gallium aluminum oxide (Ga3AlO6) [P-1], (010) face, 2 O termination above GaAlO2 / r2SCAN / empty surface states below conduction bottom 0.12 eV / tensile surface stress averaged over directions 2.8 N/m
Cs2SiAs2 (130) surface [Ibam], Cs termination above As and CsAs / r2SCAN+rVV10 / empty surface states below conduction bottom 0.30 eV / tensile surface stress averaged over directions 0.2 N/m
barium yttrium zinc oxide (BaY2ZnO5) [Pnma], (011) face, Zn termination above O / r2SCAN / empty surface states below conduction bottom 0.54 eV / tensile surface stress averaged over directions 1.0 N/m
Tl6TeO6 (11-20) surface [R-3], Tl termination above O / r2SCAN / empty surface states below conduction bottom 0.14 eV / tensile surface stress averaged over directions 0.3 N/m
Sr2Ca2As2O (110) surface [I4/mmm], half a plane of Ca termination above Sr2As2O / r2SCAN+rVV10 / empty surface states below conduction bottom 0.12 eV / tensile surface stress averaged over directions 0.5 N/m
gallium ruthenium fluoride (GaRuF6) [R-3], (10-14) face, F termination above F and GaRuF2 / r2SCAN / empty surface states below conduction bottom 0.12 eV / tensile surface stress averaged over directions 0.2 N/m
Y2Co(SO4)2(TeO3)2 (001) surface [P-1], Y termination above O / r2SCAN+U / empty surface states below conduction bottom 0.35 eV / tensile surface stress averaged over directions 0.8 N/m
layered antiperovskite Na4OI2 (100) surface, Na4OI2 termination above Na4OI2 / r2SCAN / empty surface states below conduction bottom 0.24 eV / tensile surface stress averaged over directions 0.5 N/m
güggenite (Cu2MgO3), (100) face, Cu2MgO3 termination above Cu2MgO3 / r2SCAN / empty surface states below conduction bottom 0.54 eV / tensile surface stress averaged over directions 1.9 N/m
CuBSeS (010) surface [Cc], S termination above B / r2SCAN / empty surface states below conduction bottom 0.38 eV / tensile surface stress averaged over directions 1.4 N/m
hexagonal yttria (01-11) surface [P-3m1], O termination above Y / r2SCAN / empty surface states below conduction bottom 0.33 eV / tensile surface stress averaged over directions 2.4 N/m
Cs2Te2 [Pbam], (110) surface, ending in Cs over Te / r2SCAN+rVV10 / empty surface states below conduction bottom 0.12 eV / tensile surface stress averaged over directions -0.3 N/m